First-principles data

K6O2Se (P-31m) by r²SCAN => energy of formation -1.16 eV/atom
Ga4NAs2P (P3m1) by HSE06 => energy of formation -0.24 eV/atom
Ta3Sn2PbSe6 (No. 189) by MS-PBEl => energy of formation -0.57 eV/atom
BaYAgSTe2 (Cmcm) by r²SCAN => energy of formation -1.64 eV/atom
Rb2Pt3Se4 (No. 69) by LDA => energy of formation -0.65 eV/atom
IrCu3Ag2 (No. 164) by r2SCAN+rVV10 => energy of formation 0.14 eV/atom
Zr2GeTiO8 (No. 82) by r²SCAN => energy of formation -3.17 eV/atom
ZrTaRu (No. 107) by RPA@r2SCAN => energy of formation -0.39 eV/atom
SrCu2P (No. 119) by PET-OMat-S (machine-learned potential) => energy of formation -0.42 eV/atom
Sr2AuO2Br (R-3m) by LAK (remark: doubtful: it includes the strain energy of another functional's geometry) => energy of formation -2.35 eV/atom
SrGa4Se7 (No. 15) by vdW-DF2 => energy of formation -0.80 eV/atom
Fe4CoNiB4 (No. 12) by PET-OMat-S (machine-learned potential) => energy of formation -0.25 eV/atom